Calculated properties

formula & space group & method & remark & mixing enthalpy with respect to C2/m CsVCl$_{6}$ and C2/m CsTaCl$_{6}$ [meV atom⁻¹] \\
\hline
Cs$_{2}$TaVCl$_{12}$ & P2/m & sX-LDA & doubtful: it includes the strain energy of another functional's geometry & 1.099 \\